Calculated properties

Formula  Space group  Case  Theory  Remark  Result
Al5GaN6  P31m, trigonal  -  LDA  doubtful: it includes the strain energy of another functional's geometry  E_form -1.8 eV per atom
GeSiO4  P21212, orthorhombic  neutral V_{Ge} center, 24-atom supercell, referenced to the pure elements  RPBE  doubtful: it includes the strain energy of another functional's geometry  formation enthalpy 8.6 eV